Simulation summary

O-Ru(CO)3(tmm·H)* on amorphous Ta2O5 (4.7 OH nm⁻²) formed by chemisorption of Ru(tmm)(CO)3 at a surface O-H site, reaction Ru(CO)3(tmm·H)* + H2 → Ru(CO)2(tmm·H)(H2)* + CO, slab cell with a surface area of 1.27 nm²
functional: r2SCAN+rVV10
remark: one patch of a glass that a learned potential made; the slab has a lower form
Ru-H distance in the product between the atoms that were meant to bond: 2.02 Å